Calculated properties

When diffusion of the pair of substitutional Sb and a vacancy on Si sites along the Σ11 (113)[1-10] symmetric tilt grain boundary in fluorite CoSi2 is calculated with GGA-PBEsol (remark: not checked against measurements), the defect formation energy at the boundary minus that of the same defect in bulk CoSi2 is -2.45 eV.